DFT results

1. bare C54-TiSi2(001), surface Ti atom (bonded to 7 Si, and to Cl and Al of the adsorbate; level with the adsorbate-free surface's top heavy atom) beside intact adsorbed AlCl3, coverage 0.64 per nm²: r²SCAN+rVV10 (remark: the thin slab distorts; the surface is metastable, as it has a lower form; at best metastable, as a reacted form is lower; a bond of the surface opens) minimum Ti–Si bond length 2.60 Å, maximum bond distance r<sub>max</sub>(Ti–Si) 2.78 Å, Ti–Cl bond length to the adsorbate 2.47 Å, Ti–Al bond length to the adsorbate 2.88 Å
2. isolated neutral He–Lu atom pair, lowest electronic state found, positive if the Lu end is positive: scalar-relativistic r²SCAN dipole moment with the atoms 2.4 Å apart -0.83 D, dipole moment with the atoms 2.6 Å apart -0.68 D, dipole moment with the atoms 2.8 Å apart -0.53 D, dipole moment with the atoms 3 Å apart -0.41 D, dipole moment with the atoms 3.25 Å apart -0.29 D
3. bare Cu(111), MoO2Cl2 adsorbed on a full inhibitor layer of acetylacetone (enol) (bound by Hacac → C5H7O2* + ½ H2; 2.7 per nm²), less one molecule per cell,, 1.48 nm² cell: transition-state theory on optB88-vdW//r²SCAN+rVV10 (remark: not checked against measurements; with estimated vibrations) Arrhenius activation energy of molecular desorption at 400 °C 1.43 eV, log10 k<sub>des</sub> (k<sub>des</sub> in s⁻¹) for desorption of the intact molecule at 250 °C 3.7, log10 k<sub>des</sub> (k<sub>des</sub> in s⁻¹) for desorption of the intact molecule at 400 °C 6.7, log10 k<sub>des</sub> (k<sub>des</sub> in s⁻¹) for desorption of the intact molecule at 550 °C 8.7
4. S substituting for Si at the coincidence interface of C54 TiSi2(001) with Ti-terminated TiN(111), one solute atom per 1.38 nm², matched at 7:19 surface cells, rotated by 4.2°, TiN strained by -3.1% and -3.6%, with a the shortest axis and c the longest: DFT-PBEsol (remark: not checked against measurements; an idealized interface, with no sites tried inside the TiN; the host has moments that may be an artifact; the interface was relaxed in a higher electronic state) E<sub>seg</sub> at the most stable segregation site, relative to a substitutional site in bulk TiSi<sub>2</sub> (negative if bound) -1.17 eV
5. gas-phase ion-pair formation e⁻ + InCl3(OMe2) → InCl3⁻ + Me2O⁺ + e⁻: PBE0-D3(BJ)//ωB97X-D3(BJ) (remark: not checked against measurements) thermochemical threshold E<sub>th</sub>(0 K) 8.11 eV
6. WCl<sub>4</sub>* → WCl<sub>3</sub>* + Cl* on W(110): RPBE//rev-vdW-DF2 (remark: further bonds break past the saddle) forward activation barrier from the adsorbed reactant 0.07 eV
7. gas-phase reaction SiFI3 → SiFI + I2: transition-state theory on ωB97M(2)//PBE0-D3(BJ) with Lindemann falloff (remark: the same calculation in ωB97M-V missed its lab check on main-group rates) log10 of the rate constant in s⁻¹ at 300 °C in 100 Pa of N<sub>2</sub> -15.9
8. bcc tantalum metal, v<sub>Ta</sub>-mediated Cu<sub>Ta</sub> diffusion, path: the lowest for long-range travel: DFT (r2SCAN) E<sub>mig</sub> 1.15 eV
9. the gas-phase reaction GaH2(tBu) → GaH + isobutane: PBE0-D3(BJ) (remark: not checked against measurements) reaction enthalpy at 298 K 36.1 kJ/mol, reaction entropy at 298 K and 1 bar 115 J/(mol K)
10. Si (Fd-3m), ordered alloy with Zn on 1 of 16 Si sites, neutral Si15Zn cell of symmetry F-43m, in shear on (111) along [11-2], other stresses relaxed: DFT (r2SCAN) Si-Zn bond length (most elongated bond of this type) under a shear strain of 38.5% 2.507 Å
11. reaction Ni(acac)* + O* → Ni* + CH3C(O)2CHC(CH3)O* on Ni(111), acac: acetylacetonate: harmonic transition-state theory on RPBE//rev-vdW-DF2 (remark: only an estimate, as no saddle converged) 200 °C forward rate constant per site at unit coverages, log10(k/s⁻¹) -15.6, 300 °C forward rate constant per site at unit coverages, log10(k/s⁻¹) -10.8, 400 °C forward rate constant per site at unit coverages, log10(k/s⁻¹) -7.5, log10 of the reverse rate constant in s⁻¹ at 300 °C, per site at unit coverages 10.9
12. heavily tantalum-doped ZnO (P63mc, 2.78% of the zinc replaced, 1.2×10²¹ dopant atoms/cm³), periodic array of neutral dopants, at the undoped r2SCAN lattice, site symmetry 3m, no spin-orbit coupling: HSE06 on r²SCAN geometries (remark: not checked against measurements; its carriers are neither clearly free nor bound) doped-to-undoped conduction band velocity ratio at the filling level for one electron per dopant, corrected for supercell band folding 0.84, conduction-band spectral weight after unfolding, at the energy one electron per impurity atom would reach 67 %, relative Ta weight in conduction-band states at the one-electron-per-dopant filling level 2.3 %, conduction-band character from the original atom on the dopant site before substitution, at the one-electron-per-dopant Fermi level 1.3 %